Computed values

BEEF-vdW on rescaled rev-vdW-DF2 geometries predicts that outward hopping of O atoms at the TiSi(210) surface with Si/Ti termination (axes b < c < a, 1.0 O atoms/nm², from its most stable site 2.15 to 4.3 Å deep to that up to 2.15 Å deep) (remark: not checked against measurements) has an overall energy barrier without zero-point correction of 0.34 eV.

r2SCAN predicts that an In atom (with a share of the trapped electrons; neighbours O at 2.10, 2.22, 2.24, 2.37 and 2.45 Å; nearest metal In at 2.82 Å; 2.13 Å from the defect) at an O vacancy holding one H (charge -1; as H on metal; the missing O was bonded to 2 In and 2 Zn; nearest metals In at 1.7 Å, In at 2.1 Å, Zn at 2.3 Å, Zn at 2.3 Å and In at 3.2 Å) in amorphous 4:2:3 indium-gallium-zinc oxide (remark: such values missed their lab check, which had only other elements; a learned potential made the glass; metals trap two of the electrons, and in HSE06 such forms are almost never as stable as charge +1) has a C_Q(¹¹⁵In) of -253 MHz and an electric field gradient asymmetry parameter of 0.77.

r2SCAN gives an O atom (bonded to 1 In and 2 Ga; 2.92 Å from the defect) at an O vacancy holding one H (charge +1; as H on metal; the missing O was bonded to 2 Ga; nearest metals Ga at 1.8 Å, Ga at 2.0 Å, Ga at 2.7 Å, In at 3.3 Å and In at 3.6 Å) in a-In-Ga-O (cation ratio In:Ga = 1:2) (remark: such values missed their lab check; a learned potential made the glass) a ¹⁷O quadrupole coupling constant (C_Q) of 4.73 MHz and an electric field gradient asymmetry parameter of 0.30.

r2SCAN predicts that Ca migration by the vacancy mechanism in Ru2Al3 (space group I4/mmm) (on Al's site, paired with a vacancy of Al) has a Bader charge of Ca in the lowest-energy configuration of 1.15 e, a local magnetic moment on Ca in the most stable configuration of 0 Bohr magnetons, a ground-state relaxation volume of 3.8 Å³, a d_min(Ca-Ru) in the lowest-energy configuration of 2.65 Å and a d_min(Ca-Al) in the lowest-energy configuration of 2.73 Å.

r2SCAN gives an O atom (bonded to 2 Ga and 1 Zn; 3.37 Å from the defect) at interstitial H (charge -1; as a hydroxyl; nearest metals Ga at 2.3 Å, Zn at 2.4 Å, Zn at 2.5 Å, Zn at 2.6 Å and In at 2.6 Å) in a-InGaZnO4 obtained at a quenching rate of 3 K ps⁻¹ (remark: such values missed their lab check; a learned potential made the glass; it may ionize in a larger cell; metals trap two of the electrons, and in HSE06 such forms are almost never as stable as charge +1) a ¹⁷O quadrupole coupling constant (C_Q) of 4.65 MHz and an electric field gradient asymmetry parameter of 0.26.

G0W0@ωB97X-D3(BJ)//ωB97X-D3(BJ) gives gaseous SeMe(vinyl) (name: methyl(vinyl)selenium) an E_B of occupied level 1 (numbered from the HOMO, degenerate levels grouped) of 8.2 eV, an E_B of occupied level 2 (numbered from the HOMO, degenerate levels grouped) of 11.2 eV, an E_B of occupied level 3 (numbered from the HOMO, degenerate levels grouped) of 12.2 eV, an E_B of occupied level 4 (numbered from the HOMO, degenerate levels grouped) of 14.3 eV, an E_B of occupied level 5 (numbered from the HOMO, degenerate levels grouped) of 15.0 eV and an E_B of occupied level 6 (numbered from the HOMO, degenerate levels grouped) of 15.1 eV.

r2SCAN+rVV10 predicts that the reaction Si-N + H2S → Si-SH + H-N of one molecule with one Si-N bond in a-SiOCN containing 11 at.% H (Si40O40N18C10H14 cell) (lowest found in a search over such bonds) (remark: barely checked against measurements; the glass is a bond-switching model; probably about 0.2 eV too low, to judge by coupled cluster on molecules; the attacked bond doesn't fully break) has an E_TS (vs. free gas + empty glass) of 0.14 eV.

r2SCAN gives an ordered alloy with Cr on 1 of 8 Ti sites in titanium(III) nitride (space group Fm-3m, cubic) (neutral Ti7CrN8 cell of symmetry Fm-3m, in tension along [100], other stresses relaxed) (remark: the structure may change to another form before the highest stress; the magnetic moment jumps along the path) a σ_true (tension, ε = 7.5%) of 24.6 GPa, a σ_true (tension, ε = 10%) of 24.5 GPa, a σ_true (tension, ε = 12.5%) of 26.7 GPa, a σ_true (tension, ε = 15%) of 28.1 GPa, a σ_true (tension, ε = 17.5%) of 28.7 GPa and a σ_true (tension, ε = 20%) of 28.8 GPa.

r2SCAN predicts that a N_O-V_Zn pair in wurtzite zinc monoxide (net spin 2 μB at charge -1 and 1 μB at charge -2) (remark: one charge is never the lowest (negative U); this method missed its lab check) has a (1-/2-) CTL above the VBM of 0.73 eV and a (1-/2-) CTL below the CBM of 0.53 eV.

r2SCAN gives Mn substituting for Si at the (101) twin boundary in MnP-type NiSi (substituting on the most compressed Si site, one solute atom per 1.01 nm²) (remark: not checked against measurements) a bulk-to-segregation-site energy difference for the solute, substitutional in bulk NiSi as reference (negative = exothermic segregation) of -0.20 eV.

PBEsol ΔSCF on HSE06 geometries predicts that an O atom (bonded to 1 Si at 1.55 Å; 0.0 Å from the defect's centre; 0.8 Å into the amorphous SiO2 from the interface) at an O dangling bond (backed by one Si) (charge -1; 0.8 Å into the amorphous SiO2 from the interface) in a stack of Si(111)–SiO2 interface model 2 (remark: atoms' shifts narrowly missed their lab check; one small model of the interface) has an O 1s BE shift vs. the same atom without the defect of -4.03 eV, an initial-state part of the defect-induced O 1s BE shift (same atom, with vs. without the defect) of -2.77 eV and a final-state contribution to the O 1s core-level shift relative to the same atom without the defect of -1.26 eV.

LDA predicts that wurtzite AlN with Zn on 16.7% of the cation sites and Hf on 16.7% of the cation sites ((0001) film at 0% biaxial strain, one quasi-random Al32Zn8Hf8N48 cell, uniform polarization reversal through the layered hexagonal structure) (remark: the same calculation in r2SCAN+rVV10 missed its lab check; real films switch at far lower fields) has an E_c (intrinsic, max. path slope, forward) of 25.9 MV/cm and an intrinsic coercive field for backward switching, from the steepest slope of the energy path of 25.7 MV/cm.